* BNb10Si6 [P-31m, no. 162]: r2SCAN meta-GGA ε2^inter(3 eV) 17, ε2^inter(5 eV) 12
* CuMo2Ni6 [P42/mnm, no. 136]: r2SCAN meta-GGA ε2^inter(3 eV) 27, ε2^inter(5 eV) 6.7
* MoSi4Ti [C2/m, no. 12]: r2SCAN meta-GGA ε2^inter(0.5 eV) 23, ε2^inter(0.75 eV) 19, ε2^inter(1 eV) 22, ε2^inter(1.25 eV) 20, ε2^inter(1.5 eV) 19, ε2^inter(2 eV) 19
* Hf2MgPt2 [P4/mbm, no. 127]: r2SCAN meta-GGA ε2^inter(0.5 eV) 70, ε2^inter(0.75 eV) 65, ε2^inter(1 eV) 35, ε2^inter(1.25 eV) 29, ε2^inter(1.5 eV) 22, ε2^inter(2 eV) 15